First-principles data

When In5Te (space group P-1, No. 2) is calculated with r2SCAN+rVV10, the modulus of rigidity (G) is 17 GPa and the elastic modulus is 44 GPa.

We ran r2SCAN+D4 on vanadium hemicarbide (V2C) (space group P-3m1, No. 164) and found that its bulk modulus B_0 is 240 GPa.

We ran DFT-r2SCAN on cubic perovskite lead hafnium oxide and found that its electronic contribution to the dielectric constant from r2SCAN is 6.01.

When K2Te2Zn (space group Ibam, No. 72) (bands: hse06, direction: fastest, kelvin: 300, field: 100, length: 50, screening: 0.0204) is calculated with ensemble Monte Carlo (on r2SCAN's valleys corrected by HSE06, with an input set by hand) (remark: with an input chosen by hand), the peak electron drift velocity is 0.33 10⁷ cm/s, the electric field to reach 90% of the maximum electron drift velocity is 64 kV/cm, the drop in electron drift velocity from its peak to its value at twice the peak field is 12 %, the drift velocity of electrons in an electric field of 100 kV/cm is 0.33 10⁷ cm/s, the average carrier energy for electrons under a 100 kV/cm applied field is 0.108 eV and the average electron velocity over the first 50 nm at 100 kV/cm is 0.35 10⁷ cm/s.

When a (110)-oriented ordered Mg0.25Hg0.25Cd0.5Se surface (space group I-42m, No. 121) is calculated with DFT-r2SCAN, the surface energy per unit area is 0.36 J m⁻².

When Ca8N5 (space group C2/m, No. 12) is calculated with DFT-r2SCAN, the net transport spin polarization along the majority-spin direction is -15 %, the lowest Drude plasma frequency in any crystal direction is 1.06 eV, the ħω_p (largest principal component) is 1.32 eV, the ρ_0λ is 97.4 10⁻¹⁶ Ω m², the ρλ figure of merit along the optimum axis is 74.5 10⁻¹⁶ Ω m² and the ρ_0λ along the worst transport axis is 141.7 10⁻¹⁶ Ω m².

We ran DFT-r2SCAN on ordered GdI0.5Cl2.5 (space group Amm2, No. 38) and found that its computed band gap is 2.37 eV.

When Al2As3Ga (space group Cc, No. 9) is calculated with DFT-r2SCAN, the mean atomic volume is 22.9 Å^3/atom.

When Ca3IrO6 (space group R-3, No. 148) is calculated with DFT-r2SCAN, the maximum magnetic moment on an individual atom is 1.21 μ_B, the saturation magnetization is 0.00 T and the min(E_non-FM) − E_FM is -23 meV per magnetic atom.

When BiO4Y (space group P2/c, No. 13) is calculated with r2SCANh, the net magnetization is 0.00 Bohr magnetons per atom.

We ran DFT (LDA) on the (02-21) surface of Co2Ga3 (space group P-3m1) (no spin) and found that its work function is 4.72 eV.

When Ni2O9V4 (space group Cc, No. 9) is calculated with DFT-r2SCAN, the bulk modulus B_0 is 219 GPa.

When beta-sodium metagallate is calculated with AMSET without the carriers' screening of phonons (r2SCAN's bands fitted to HSE06's, with spin-orbit coupling), the electron mobility at 600 K (AMSET) is 18 cm²/Vs, the (S²σ)_max (n-type, T = 600 K, AMSET) is 1.7 μW/(cm K²), the Seebeck coefficient calculated with AMSET at 600 K and an electron concentration of 10¹⁹ cm⁻³ is -240 uV/K, the zT_max (n-type, 600 K, assumed κ_lat) is 0.09, the AMSET electron mobility along the second-best axis at 600 K is 18 cm²/Vs and the intrinsic electron–polar-phonon scattering rate at 600 K is 217.1 per ps.

We ran Meep, on r2SCAN on Ru2O5 (space group C2/c) and found that its WGP extinction ratio at 248 nm is 22.6 dB and its 248 nm transmittance as a wire-grid polarizer is 46 %.

When Zr3SnO8 (space group P-43m) is calculated with r2SCAN+rVV10, the ρ is 6.45 g/cm3, the signed distance to the hull of all other phases (positive above) is 40 meV/atom and the cohesive energy per atom is 6.98 eV/atom.

We ran an optimally tuned hybrid (PBE-based) on BeTe (space group F-43m) and found that its tuned short-range Fock exchange fraction α is 35.2 % and its spread of the WF selected for tuning is 2.91 Å².

We ran PBEsol, with independent particles on Cu2GaHf (space group P6_3/mmc, No. 194) (gap: HSE06, wavelength: 365, period: 100, width: 30, height: 150) and found that its optical constant n of the film at a wavelength of 365 nm is 2.90 and its film k at 365 nm is 2.82.

When GaNb3O9 (space group Pmc2_1, No. 26) is calculated with DFT-r2SCAN, the net magnetization is 0.00 Bohr magnetons per atom.

We ran DFT-r2SCAN on Al6ErFe6 (space group Immm, No. 71) and found that its ρ is 6.03 g/cm3, its signed distance to the hull of all other phases (positive above) is -8 meV/atom and its DOS at E_F is 0.46 per eV per atom.

When Ag2CdSe2SiTe2 (space group C2, No. 5) is calculated with DFT-r2SCAN, the mean atomic volume is 28.4 Å^3/atom.

We ran DFT-r2SCAN on a (001)-oriented Ni2Re surface (space group Immm, No. 71) (no spin) and found that its work function is 5.14 eV.

When BiInSe (space group Pnma, No. 62) is calculated with r2SCAN+rVV10, the ΔH_f is -0.45 eV/atom.

We ran DFT-r2SCAN on the (001) surface of Ge2Te3 (space group C2/m) and found that its surface energy per unit area is 0.04 J m⁻².

When S2Sc4Zn (space group Cmcm, No. 63) is calculated with Meep, on r2SCAN, the contrast for dense lines and spaces on the mask is 96.8 % and the mask-induced best-focus difference between two pitches is 6.8 nm.

We ran r2SCAN+rVV10 on a (102)-oriented InLiMg2Te4 surface (space group I-42m, No. 121) and found that its E_vac − E_VBM is 5.67 eV.

We ran r2SCAN, harmonic on MgHg2 (space group I4/mmm) and found that its minimum optical phonon frequency at q = 0 (r2SCAN, imaginary given as negative) is 63 cm⁻¹, its highest Γ-point phonon frequency without LO-TO splitting (r2SCAN) is 208 cm⁻¹, its min. cell-doubling phonon freq. (r2SCAN, imaginary as negative) is 25 cm⁻¹, its frequency of the most unstable phonon mode from r2SCAN (negative, or 0 if all modes are stable) is 0 cm⁻¹, its maximum phonon frequency (r2SCAN) is 221 cm⁻¹ and its r²SCAN mean phonon frequency is 90 cm⁻¹.

We ran DFT-r2SCAN on AgCd2InSe4 (space group I-42m, No. 121) and found that its mean atomic volume is 28.5 Å^3/atom.

When ordered GaSb0.75As0.25 (space group P-43m, No. 215) is calculated with AMSET without the carriers' screening of phonons (r2SCAN's bands fitted to HSE06's, with spin-orbit coupling), the intrinsic electron–polar-phonon scattering rate at 900 K is 15.0 per ps, the relative contribution of polar optical phonons to electron scattering in the pure crystal at 900 K is 68 % and the AMSET n-type conductivity at 900 K for n = 10¹⁹ cm⁻³ is 558 S/cm.

We ran DFT-r2SCAN on hexagonal Y2O2S (space group P-3m1) and found that its bulk modulus B_0 is 127 GPa.

When tetragonal dimagnesium titanate is calculated with r2SCANh, the static dielectric constant κ is 14.3. Experiment gives Mg2TiO4 (Fd-3m) a static permittivity of 16 (ceramic).

We ran DFT-r2SCAN on the (10-14) surface of Ba2CdTeO6 (space group R-3) and found that its surface energy per unit area is 1.13 J m⁻².

We ran DFT-r2SCAN on BiCaLi (space group Pnma, No. 62) and found that its ΔH_f is -0.97 eV/atom.